Calculated properties

At the r2SCAN+rVV10 level, a cluster of 4 Ir atoms on the bare NiAl(110) surface (lowest-energy 3D or upright configuration) shows a shortest Ir-Ir distance within the cluster of 2.45 Å, a shortest distance to a surface Al atom of 2.39 Å, a net Bader charge on the cluster of -3.02 e, a net Hirshfeld spin moment on the cluster of 1.1 μB and an adhesion energy against the free cluster frozen in this shape (positive if bound) of 11.79 eV. According to r2SCAN+rVV10, a supported Ir cluster (2 atoms) on clean TiO₂(110) in the rutile structure (most stable flat-lying geometry) (remark: depends on the slab's thickness) has a shortest Ir-Ir distance within the cluster of 2.54 Å, a shortest distance to a surface O atom of 1.95 Å, a net Bader charge on the cluster of 0.43 e, a net Hirshfeld spin moment on the cluster of 0.0 μB and an adhesion energy against the free cluster frozen in this shape (positive if bound) of 4.59 eV.